First-principles data

Compound & Case & Functional & Remark & Average N adsorption energy referenced to gaseous NH$_{3}$ less 3/2 H$_{2}$, negative if exothermic [eV] \\
\hline
a layer of atomic N on the Ru(10-10) surface & 4.3 N atoms/nm² & r2SCAN+rVV10 on rescaled rev-vdW-DF2 geometries & the same calculation in rev-vdW-DF2 missed its lab check on pure metals & 0.22 \\